{"formula": "C₂₄H₂₆CuO₄", "sg": "P1̄, no. 2", "xc": "r2SCAN+rVV10 shifted to the HSE06 gap", "RI at 589 nm (vibration direction 28° from a)": 1.69, "refractive index at 43° from [001] at a wavelength of 589 nm": 1.73, "index of refraction at 589 nm along a principal axis tilted 39° from b": 1.87}
{"formula": "cubic perovskite SrTcO₃", "xc": "r2SCAN", "conduction-band density-of-states effective mass [m₀]": 4.7, "conduction band effective density of states Nc at 300 K [cm^-3]": 2.6e+20, "gap to the next-higher conduction band in the same spin channel [eV]": 0.00, "effective mass (holes) [m₀]": 1.7, "mh* (DOS) [m₀]": 10, "effective valence band density of states (300 K) [cm^-3]": 8.4e+20}
{"formula": "YCo₉Si₄", "sg": "I4/mcm, no. 140", "xc": "r2SCAN", "mass per unit volume [g/cc]": 7.20}
{"formula": "Sc₂P₃N₇", "sg": "P4̄2₁m, no. 113", "xc": "r2SCAN", "stiffness coefficient c11 [GPa]": 420, "stiffness coefficient c12 [GPa]": 157, "stiffness coefficient c13 [GPa]": 66.5, "stiffness coefficient c33 [GPa]": 364, "stiffness coefficient c44 [GPa]": 77.9, "stiffness coefficient c66 [GPa]": 169}
{"formula": "AgI-IV", "xc": "r2SCAN+rVV10", "electron effective mass in the ab plane [m₀]": 0.24, "me* along c [m₀]": 0.26, "measured": "AgI (phase not stated): electron mass 0.53 m_e (weighted average over directions)"}
{"formula": "Ca₁₁AlP₉", "sg": "Iba2, no. 45", "xc": "r2SCAN", "b-axis electron effective mass [m₀]": 0.93, "me* along c [m₀]": 1.7, "electron mass parallel to the a-axis [m₀]": 20}
{"formula": "Dy₃TaO₇", "sg": "C222₁, no. 20", "xc": "GW (G0W0 from r2SCAN)", "remark": "4f levels left out", "computed direct gap Eg^dir [eV]": 6.00, "Z factor at the valence band edge": 0.77, "Z_CBM": 0.81, "computed E_gap with SO coupling [eV]": 5.65, "computed minimum direct band gap with spin-orbit coupling [eV]": 5.90}
{"formula": "NiPt₃Zn₄", "sg": "I4/mmm, no. 139", "xc": "r2SCAN", "heat of formation [eV per atom]": -0.5}